## tetragonal WNi₉Sn₂ [P4/mmm], cadmium substituting for tin (Cd_Sn), substitution level 1/8
DFT-PBEsol results
energy of substitution: 0.6 eV

## orthorhombic Ti₃Pt₂PdZn₂Al(010) surface [Amm2], 12.8 Å thick layer
hybrid DFT (HSE06) results
calculated E_gap: 0.0 eV

## Cu2SnS3 [Cmc21], (110) surface, 11.4 Å film
DFT-PBEsol results
conduction band minimum below the vacuum level: 4.8 eV

## rock-salt PbTe [Fm-3m], V substituting for Pb, 1 in 16
TM results
total spin magnetic moment of the cell: 2.999 μB
maximum spin magnetic moment on a single atom: 2.597 μB

## NbSi4C5 [P3m1], Bi substituting for Nb, 1 in 7
MACE-MPA-0 (machine-learned potential) results
energy of substitution: 3.2 eV

## orthorhombic CaF₂ [Pnma], sodium substituting for calcium (Na_Ca), substitution level 1/8
r2SCAN+D3(BJ)-ATM results
energy of substitution: 7.4 eV

## cubic ScNiZn₃ [Pm3̄m], neutral interstitial zinc (Znᵢ), supercell of 30 atoms
HISS results
density of states N(E) averaged over approximately E_F ± 0.4 eV: 0.307 states/eV per atom

## monoclinic ordered Hf₀.₆Ti₀.₄S₂ [C2/m]
r2SCAN+D3(BJ) results
formation enthalpy: -1.8 eV/atom

## tetragonal Zr₅Se₄(110) surface [I4/m], 21.9 Å thick layer
DFT-PBEsol results
work function Φ: 3.5 eV

## rhombohedral Y₂VRh₃ [R3̄m]
optPBE-vdW results
formation enthalpy: -0.7 eV/atom

## orthorhombic CdSn₇O₈ [Pmm2], nanosheet, layer count 1
r2SCAN+rVV10 results
remark: doubtful
IP: 5.6 eV

## Ag3CuCo2Sn2 [R-3m], neutral Co vacancy, 32-atom cell
DFT (r2SCAN) results
density of states N(E) averaged over approximately E_F ± 0.4 eV: 0.439 states/eV per atom
spin polarization P close to the Fermi level: -31.78 %
maximum spin magnetic moment on a single atom: 1.584 μB

## orthorhombic ordered Ba₀.₅Sr₀.₅Sn₂O₃ [Amm2]
AM05 results
CBM effective mass: 0.19 m0

## scheelite-type YVO₄, gadolinium substituting for yttrium (Gd_Y), substitution level 1/4
PBEsol+U results
total spin magnetic moment of the cell: 6.999 μB
maximum spin magnetic moment on a single atom: 6.848 μB

## orthorhombic RhPd₂Cu₅ [Fmmm], zinc substituting for rhodium (Zn_Rh), substitution level 1/4
DFT (r2SCAN) results
energy of substitution: -1.0 eV

## rhombohedral Li₄Pt₃Si [R32], germanium substituting for silicon (Ge_Si), substitution level 1/4
rMGGAC results
density of states N(E) averaged over approximately E_F ± 0.4 eV: 0.255 states/eV per atom

## SrPd2In [R-3m], (10-10) surface, 8.0 Å film
DFT (r2SCAN) results
remark: doubtful
density of states N(E) averaged over approximately E_F ± 0.2 eV: 0.361 states/eV per atom

## BaMgPt2In [I-4m2]
hybrid DFT (HSE06) results
elastic tensor component C33: 121.2 GPa
elastic tensor component C44: 25.50 GPa
Poisson's ratio (Voigt–Reuss–Hill average): 0.359

## triclinic Pb₃CdSn₃Te₇ [P1], neutral tellurium-on-lead antisite defect (Te_Pb) (site 2 of 3), 28-site supercell, all Δμ = 0 relative to the elemental phases
DFT (r2SCAN) results
remark: doubtful: the cells may differ in a second way, such as a distortion that only some of them made, so their differences needn't come from the stated change
defect formation enthalpy ΔH_f: 1.6 eV

## tetragonal ordered CsMg₀.₅Cd₀.₅P [P4̄m2]
hybrid DFT (HSE06) results
calculated largest energy gap near the Fermi level: 1.557 eV
calculated HOMO-LUMO gap: 1.557 eV

## rhombohedral Mg₂YBiO₆ [R3], neutral yttrium-on-magnesium antisite defect (Y_Mg) (site 1 of 2), supercell of 40 atoms
r2SCAN+D3(BJ)-ATM results
calculated largest energy gap near the Fermi level: 3.098 eV
calculated HOMO-LUMO gap: 0.000 eV

## orthorhombic VOBr₂ [Immm], nanosheet, 2 monolayers
r2SCAN+rVV10 results
maximum spin magnetic moment on a single atom: 0.905 μB

## tetragonal Hf₂RuGe₂ [P4/mbm], neutral vacancy on the hafnium sublattice (V_Hf), supercell of 30 atoms
mBEEF results
density of states N(E) averaged over approximately E_F ± 0.4 eV: 0.468 states/eV per atom

## HfSSe [C2/m], sheet, 5 layers
HSE06+D3(BJ) results
CBM effective mass: 0.37 m0

## GeSiO4 [P21/c], neutral Ge vacancy, 36-atom cell, from the pure elements
MACE-MPA-0+D3(BJ) (machine-learned potential) results
defect formation enthalpy ΔH_f: 11.0 eV

## HoNiBi [F-43m]
PBEsol+SOC results
density of states N(E) averaged over approximately E_F ± 0.2 eV: 1.316 states/eV per atom
maximum spin magnetic moment on a single atom: 3.525 μB
highest atom-resolved orbital moment m_L in absolute value: 3.794 μB

## tetragonal Zr₄AuIn₃ [P4/mmm]
hybrid DFT (HSE06) results
calculated E_gap: 0.0 eV

## trigonal Al₅Si [P31m]
r2SCAN+SOC results
density of states N(E) averaged over approximately E_F ± 0.4 eV: 0.400 states/eV per atom

## In3Ga2Al3N8 [Cmm2], neutral Ga vacancy (site 1 of 2), 32-atom cell
mBEEF results
remark: doubtful: the cell, or its vacuum, may be too small for this result
total spin magnetic moment of the cell: 0.999 μB
maximum spin magnetic moment on a single atom: 0.360 μB

## TaNi4P2 [P42/mnm], (001) surface, 3.5 Å film
DFT (r2SCAN) results
average distance from each atom to its closest neighbor: 2.297 Å
geometric slab thickness excluding atomic radii: 2.038 Å
min. internuclear distance: 2.259 Å

## cubic Zr₂CuTe₄ [Fd3̄m], neutral zirconium-on-copper antisite defect (Zr_Cu), supercell of 28 atoms
HSE03 results
density of states N(E) averaged over approximately E_F ± 0.4 eV: 0.546 states/eV per atom

## GeTe [R-3m], sheet, 3 layers
r2SCAN+rVV10 results
cleavage energy E_cl: 0.3 J/m²